Calculated properties

bond-breaking attack by aqueous H2O2, whose O–O bond stays intact, on the Al–O bond of the Al-silicate model cluster Al(OH)2(H2O)–OSi(OH)3, 3 extra explicit H2O, [etchant] = 1 M, incoming ligand coordinates to the metal first | LC-ωPBE-D3(BJ)/SMD//B3LYP-D4 (remark: this method missed its lab check; the metal has fewer neighbors than in many solids, so may react far more easily than its film; the metal may hold too few waters; ωB97M-V's barriers on metals are below measured ones; forms with a further bridge, which can be much lower, were left out) | overall free-energy barrier ΔG‡ (25 °C, largest climb from the reactants or any earlier minimum): 52.7 kJ/mol | log10 of the Eyring rate constant per bond (s⁻¹) at 25 °C and 1 M etchant: 3.6
aqueous cleavage of the Si-Sb bond of SiF3-SbH2 (a cluster model of antimony-doped silicon) by HF, 3 added explicit waters, c(etchant) = 1 mol/L, along the associative path | PBE0-D3(BJ)/SMD//B3LYP-D4 (remark: this method missed its lab check) | overall free-energy barrier ΔG‡ (25 °C, largest climb from the reactants or any earlier minimum): 66.6 kJ/mol | log10 of the Eyring rate constant per bond (s⁻¹) at 25 °C and 1 M etchant: 1.1
H3PO4-assisted Si-O hydrolysis step in aqueous etching of SiO2 (modeled by the Si(OSiH3)2Cl-OSiH3 cluster), 3 added explicit waters, c(etchant) = 1 mol/L, along the associative path | ωB97M-V/C-PCM//B3LYP-D4 (remark: this method missed its lab check; a structure keeps a stray imaginary mode) | overall free-energy barrier ΔG‡ (25 °C, largest climb from the reactants or any earlier minimum): 68.8 kJ/mol | log10 of the Eyring rate constant per bond (s⁻¹) at 25 °C and 1 M etchant: 0.7
ZrF3-NH2 + HF reaction in water (Zr–N cleavage, cluster model of an oxidized Zr nitride surface), 3 extra explicit H2O, [etchant] = 1 M, incoming ligand coordinates to the metal first | DLPNO-CCSD(T)/CBS//B3LYP-D4 plus ωB97M-V/SMD solvation (remark: this method missed its lab check; the metal has fewer neighbors than in many solids, so may react far more easily than its film; the metal may hold too few waters; ωB97M-V's barriers on metals are below measured ones) | overall free-energy barrier ΔG‡ (25 °C, largest climb from the reactants or any earlier minimum): 43.0 kJ/mol | log10 of the Eyring rate constant per bond (s⁻¹) at 25 °C and 1 M etchant: 5.3
aqueous oxidation of the Si-Si bond of SiH(OSiH3)(SiH3)-SiH3 (a cluster model of silicon's native oxide) by peracetic acid with HF, 3 additional explicit water molecules, 1 M preassociated etchant, stepwise oxidation | ωB97M-V/C-PCM//B3LYP-D4 (remark: this method missed its lab check) | overall free-energy barrier ΔG‡ (25 °C, largest climb from the reactants or any earlier minimum): 100.1 kJ/mol | log10 of the per-bond transition state theory rate in s⁻¹ at 25 °C with 1 M preformed etchant complex: -4.7
the aqueous cleavage of the Si-N bond of Si(NH2)2(OH)-NHSiH3 (a cluster model of silicon nitride) by HF, 2 further explicit waters, etchant at 1 mol/L, associative path | DLPNO-CCSD(T)/CBS//B3LYP-D4 plus ωB97M-V/SMD solvation (remark: this method missed its lab check; probably overstates the barrier, as another protonated group would leave first; a deeper minimum may come first, from which it would be higher; ωB97M-V's Si-N barriers are far below those from measured etch rates) | overall free-energy barrier ΔG‡ (25 °C, largest climb from the reactants or any earlier minimum): 53.3 kJ/mol | log10 of the Eyring rate constant per bond (s⁻¹) at 25 °C and 1 M etchant: 3.5
hydrolytic Hf–N bond cleavage with H3O⁺ in acidic aqueous solution (oxidised hafnium nitride surface modelled as a Hf(OH)3-NH2 cluster), hydrolysis reaction, 3 additional explicit waters, etchant concentration 1 mol/L | r²SCAN-D4/SMD//B3LYP-D4 (remark: this method missed its lab check; the metal has fewer neighbors than in many solids, so may react far more easily than its film; the metal may hold too few waters; ωB97M-V's barriers on metals are below measured ones) | overall free-energy barrier ΔG‡ (25 °C, largest climb from the reactants or any earlier minimum): 43.6 kJ/mol | log10 of the Eyring rate constant per bond (s⁻¹) at 25 °C and 1 M etchant: 5.2
cleavage of the Ge–O bond by H3PO4 in water for the Ge(OH)3-OSiH3 cluster model of oxidized SiGe, 6 additional explicit waters, etchant concentration 1 mol/L, associative mechanism, alternative to the lowest-energy path located | r²SCAN-D4/SMD//B3LYP-D4 (remark: this method missed its lab check) | overall free-energy barrier ΔG‡ (25 °C, largest climb from the reactants or any earlier minimum): 40.1 kJ/mol
HF2⁻-induced splitting of the Si–Si linkage in Si(SiH3)2F-SiH3 (a molecular model of silicon) in water with NH4⁺ present, associative mechanism, 3 additional explicit waters, preformed etchant complex at 1 mol/L | ωB97M-V/C-PCM//B3LYP-D4 (remark: this method missed its lab check) | overall free-energy barrier ΔG‡ (25 °C, largest climb from the reactants or any earlier minimum): 95.9 kJ/mol | log10 of the per-bond transition state theory rate in s⁻¹ at 25 °C with 1 M preformed etchant complex: -4.0
aqueous PAA + HF oxidation of the Si–Ge bond of SiH2(OH)–GeH3, a SiGe cluster model, 3 additional explicit water molecules, 1 M preassociated etchant, stepwise oxidation | ωB97M-V/SMD//B3LYP-D4 (remark: this method missed its lab check; ωB97M-V's barriers for Ge and SiGe are far above those from measured etch rates) | overall free-energy barrier ΔG‡ (25 °C, largest climb from the reactants or any earlier minimum): 81.3 kJ/mol | log10 of the per-bond transition state theory rate in s⁻¹ at 25 °C with 1 M preformed etchant complex: -1.4
aqueous-phase reaction of H2O with Si(OH)3-SiH2SiH3 (Si cluster model) that breaks the Si-Si bond, neat H₂O, associative path, 3 added explicit H₂O | DLPNO-CCSD(T)/CBS//B3LYP-D4 plus ωB97M-V/SMD solvation (remark: this method missed its lab check) | overall free-energy barrier ΔG‡ (25 °C, largest climb from the reactants or any earlier minimum): 102.8 kJ/mol | common logarithm of the transition-state theory (TST) rate per bond per second in pure water at 25 °C: -5.2
the aqueous cleavage of the Si-N bond of Si(NH2)3-N(SiH3)2 (a cluster model of silicon nitride) by water (helped by H3PO4), 3 further explicit waters, etchant at 1 mol/L, associative path | ωB97M-V/C-PCM//B3LYP-D4 (remark: this method missed its lab check; probably overstates the barrier, as another protonated group would leave first; another of the molecules may react from a side branch more easily; ωB97M-V's Si-N barriers are far below those from measured etch rates) | overall free-energy barrier ΔG‡ (25 °C, largest climb from the reactants or any earlier minimum): 80.0 kJ/mol | log10 of the Eyring rate constant per bond (s⁻¹) at 25 °C and 1 M etchant: -1.2
Si–O bond scission in Si(OSiH3)(OH)2-OH, a molecular model of SiO2, via acidic hydrolysis with H3O⁺ in water, 3 added explicit waters, c(etchant) = 1 mol/L, along the associative path | PBE0-D3(BJ)/SMD//B3LYP-D4 (remark: this method missed its lab check; probably too high, as the hydronium must stay beside the bond) | overall free-energy barrier ΔG‡ (25 °C, largest climb from the reactants or any earlier minimum): 69.9 kJ/mol | log10 of the Eyring rate constant per bond (s⁻¹) at 25 °C and 1 M etchant: 0.5
the aqueous cleavage of the Ti-N bond of Ti(NH2)3-NHTi(NH2)3 (a cluster model of a nitrogen-rich nitride of Ti) by HO2⁻ (keeping its O-O bond), 3 further explicit waters, etchant at 1 mol/L, a path on which the metal first binds the new group | ωB97M-V/SMD//B3LYP-D4 (remark: this method missed its lab check; the metal has fewer neighbors than in many solids, so may react far more easily than its film; the metal may hold too few waters; ωB97M-V's barriers on metals are below measured ones; forms with a further bridge, which can be much lower, were left out) | overall free-energy barrier ΔG‡ (25 °C, largest climb from the reactants or any earlier minimum): 45.9 kJ/mol | log10 of the Eyring rate constant per bond (s⁻¹) at 25 °C and 1 M etchant: 4.8
the aqueous oxidation of the Ge-Si bond of GeH(SiH3)2-SiH3 (a cluster model of SiGe) by H2O2 with F⁻, 3 further explicit waters, etchant at 1 mol/L, its parts already together, an alternative to the lowest path found, multistep oxidation | LC-ωPBE-D3(BJ)/SMD//B3LYP-D4 (remark: this method missed its lab check; rough, as a constrained structure stands in for a saddle; ωB97M-V's barriers for Ge and SiGe are far above those from measured etch rates) | overall free-energy barrier ΔG‡ (25 °C, largest climb from the reactants or any earlier minimum): 133.3 kJ/mol
aqueous-phase scission of the zirconium–oxygen bond in Zr(OH)3-OZr(OH)3 (a molecular model for ZrO2) by the F⁻ ion, 6 addl. explicit H2O, 1 M etchant, alt. path (not lowest found), ligand association at the metal first | PBE0-D3(BJ)/SMD//B3LYP-D4 (remark: this method missed its lab check; the metal has fewer neighbors than in many solids, so may react far more easily than its film; the metal may hold too few waters; ωB97M-V's barriers on metals are below measured ones; forms with a further bridge, which can be much lower, were left out) | overall free-energy barrier ΔG‡ (25 °C, largest climb from the reactants or any earlier minimum): 50.2 kJ/mol
Zr–O bond cleavage in Zr(OH)F2-OZr(OH)3 (a cluster model of ZrO2) by HF2⁻ in aqueous solution, 3 addl. explicit H2O, 1 M etchant, alt. path (not lowest found), ligand association at the metal first | ωB97M-V/SMD//B3LYP-D4 (remark: this method missed its lab check; the metal has fewer neighbors than in many solids, so may react far more easily than its film; the metal may hold too few waters; ωB97M-V's barriers on metals are below measured ones; forms with a further bridge, which can be much lower, were left out) | overall free-energy barrier ΔG‡ (25 °C, largest climb from the reactants or any earlier minimum): 45.7 kJ/mol
cleavage of the Ti–O bond by H2O2 (O–O bond retained) in water for the Ti(OH)3-OTi(OH)3 cluster model of TiO2, 3 addl. explicit H2O, 1 M etchant, alt. path (not lowest found), ligand association at the metal first | r²SCAN-D4/SMD//B3LYP-D4 (remark: this method missed its lab check; the metal has fewer neighbors than in many solids, so may react far more easily than its film; the metal may hold too few waters; ωB97M-V's barriers on metals are below measured ones; forms with a further bridge, which can be much lower, were left out) | overall free-energy barrier ΔG‡ (25 °C, largest climb from the reactants or any earlier minimum): 37.3 kJ/mol
aqueous oxidation of the Si-C bond in Si(OH)F2-CH2SiH3, a cluster model of SiC or SiCO, by H2SO5, 3 additional explicit water molecules, 1 M preassociated etchant, stepwise oxidation | LC-ωPBE-D3(BJ)/SMD//B3LYP-D4 (remark: this method missed its lab check) | overall free-energy barrier ΔG‡ (25 °C, largest climb from the reactants or any earlier minimum): 151.8 kJ/mol | log10 of the per-bond transition state theory rate in s⁻¹ at 25 °C with 1 M preformed etchant complex: -13.8
hydrolytic Si–Br bond cleavage by aqueous acid (H3O⁺) in the Si(SiH3)3–Br cluster model of halogen-etched Si, 4 added explicit waters, c(etchant) = 1 mol/L, along the associative path | PBE0-D3(BJ)/SMD//B3LYP-D4 (remark: this method missed its lab check; rough, as its top isn't a saddle; probably too high, as the hydronium must stay beside the bond) | overall free-energy barrier ΔG‡ (25 °C, largest climb from the reactants or any earlier minimum): 51.2 kJ/mol | log10 of the Eyring rate constant per bond (s⁻¹) at 25 °C and 1 M etchant: 3.8
reaction in which H2O2 in water oxidizes the cadmium–sulfur bond of the CdS model cluster Cd(OH)(H2O)2-SH, 3 more waters included explicitly, 1 mol dm⁻³ etchant, oxidation proceeds stepwise | r²SCAN-D4/SMD//B3LYP-D4 (remark: this method missed its lab check; the metal has fewer neighbors than in many solids, so may react far more easily than its film; the metal may hold too few waters; ωB97M-V's barriers on metals are below measured ones) | overall free-energy barrier ΔG‡ (25 °C, largest climb from the reactants or any earlier minimum): 68.5 kJ/mol | log10 of the Eyring rate constant per bond (s⁻¹) at 25 °C and 1 M etchant: 0.8
wet-etch step in which F⁻(aq) cleaves the Si-Si bond of SiF3-Si(SiH3)2GeH3 (cluster model of SiGe), 3 added explicit waters, c(etchant) = 1 mol/L, along the associative path | PBE0-D3(BJ)/SMD//B3LYP-D4 (remark: this method missed its lab check; the vibrations don't confirm a saddle) | overall free-energy barrier ΔG‡ (25 °C, largest climb from the reactants or any earlier minimum): 44.1 kJ/mol | log10 of the Eyring rate constant per bond (s⁻¹) at 25 °C and 1 M etchant: 5.1
H3PO4 attack on a Si(OH)F2-OSiH3 cluster representing SiO2 with Si–O bond rupture in aqueous medium, 4 added explicit waters, c(etchant) = 1 mol/L, along the associative path | r²SCAN-D4/SMD//B3LYP-D4 (remark: this method missed its lab check) | overall free-energy barrier ΔG‡ (25 °C, largest climb from the reactants or any earlier minimum): 43.9 kJ/mol | log10 of the Eyring rate constant per bond (s⁻¹) at 25 °C and 1 M etchant: 5.1
aqueous cleavage of the Si-O bond of Si(CH3)2-O in the ring Si(CH3)2O(SiH2O)2 (a cluster model of a low-k organosilicate) by H3PO4, 3 additional explicit water molecules, 1 M etchant, direct pathway without adduct formation | LC-ωPBE-D3(BJ)/SMD//B3LYP-D4 (remark: this method missed its lab check) | overall free-energy barrier ΔG‡ (25 °C, largest climb from the reactants or any earlier minimum): 94.2 kJ/mol | log10 of the Eyring rate constant per bond (s⁻¹) at 25 °C and 1 M etchant: -3.7
the aqueous cleavage of the Si-Si bond of SiH(OH)-Si on an edge of a ten-atom cage cut from silicon and capped with H, as on a (100) face (a cluster model of silicon) by NH2O⁻, 3 further explicit waters, etchant at 1 mol/L, associative path | PBE0-D3(BJ)/SMD//B3LYP-D4 (remark: this method missed its lab check) | overall free-energy barrier ΔG‡ (25 °C, largest climb from the reactants or any earlier minimum): 43.8 kJ/mol | log10 of the Eyring rate constant per bond (s⁻¹) at 25 °C and 1 M etchant: 5.1
breaking of the silicon–silicon bond in SiH2(OH)-SiH3 (a molecular model of silicon) by the F⁻ anion with the NH4⁺ cation in water, 1 M pre-complexed etchant, +3 explicit H2O, associative route, alternative to the lowest route found | LC-ωPBE-D3(BJ)/SMD//B3LYP-D4 (remark: this method missed its lab check) | overall free-energy barrier ΔG‡ (25 °C, largest climb from the reactants or any earlier minimum): 83.5 kJ/mol
aqueous reaction of water with the InAs model cluster In(OH)2(H2O)-AsH2 that breaks the In–As bond, neat H₂O, hydrolytic route, 4 added explicit H₂O | LC-ωPBE-D3(BJ)/SMD//B3LYP-D4 (remark: this method missed its lab check; the metal has fewer neighbors than in many solids, so may react far more easily than its film; the metal may hold too few waters; ωB97M-V's barriers on metals are below measured ones) | overall free-energy barrier ΔG‡ (25 °C, largest climb from the reactants or any earlier minimum): 83.4 kJ/mol | common logarithm of the transition-state theory (TST) rate per bond per second in pure water at 25 °C: -1.8
cleavage of the Si–N bond of the silicon nitride cluster model Si(NH2)3-NH2 by H3PO4 in aqueous solution, no added explicit waters, c(etchant) = 1 mol dm⁻³, via an associative pathway | r²SCAN-D4/SMD//B3LYP-D4 (remark: this method missed its lab check; ωB97M-V's Si-N barriers are far below those from measured etch rates) | overall free-energy barrier ΔG‡ (25 °C, largest climb from the reactants or any earlier minimum): 37.4 kJ/mol | log10 of the Eyring rate constant per bond (s⁻¹) at 25 °C and 1 M etchant: 6.2
bond-breaking attack of HF with H3O⁺ on the Si–Si bond of the Si model cluster Si(SiH3)3-SiH3 in water, adduct-free direct pathway, 1 M etchant as a preformed complex, 3 added explicit waters | ωB97M-V/C-PCM//B3LYP-D4 (remark: this method missed its lab check) | overall free-energy barrier ΔG‡ (25 °C, largest climb from the reactants or any earlier minimum): 193.1 kJ/mol | log10 of the per-bond transition state theory rate in s⁻¹ at 25 °C with 1 M preformed etchant complex: -21.0
Ge–Ge bond scission in the Ge model cluster Ge(GeH3)(OH)2–GeH3 by F⁻(aq), 6 additional explicit H₂O, etchant at 1 mol L⁻¹, alternative pathway (direct, no adduct) rather than the lowest found | LC-ωPBE-D3(BJ)/SMD//B3LYP-D4 (remark: this method missed its lab check; ωB97M-V's barriers for Ge and SiGe are far above those from measured etch rates) | overall free-energy barrier ΔG‡ (25 °C, largest climb from the reactants or any earlier minimum): 126.6 kJ/mol
aqueous HF/HCl etching of the Si–O bond of Si(OH)3-OB(OH)2 (borosilicate glass cluster model), 1 M pre-complexed etchant, +3 explicit H2O, associative route, alternative to the lowest route found | LC-ωPBE-D3(BJ)/SMD//B3LYP-D4 (remark: this method missed its lab check) | overall free-energy barrier ΔG‡ (25 °C, largest climb from the reactants or any earlier minimum): 56.2 kJ/mol
H2PO4⁻ attack in water that cleaves the Si–O bond of Si(OH)3-OGe(OH)3 (a molecular model of SiGe oxide), 3 added explicit waters, c(etchant) = 1 mol/L, along the associative path | PBE0-D3(BJ)/SMD//B3LYP-D4 (remark: this method missed its lab check) | overall free-energy barrier ΔG‡ (25 °C, largest climb from the reactants or any earlier minimum): 66.2 kJ/mol | log10 of the Eyring rate constant per bond (s⁻¹) at 25 °C and 1 M etchant: 1.2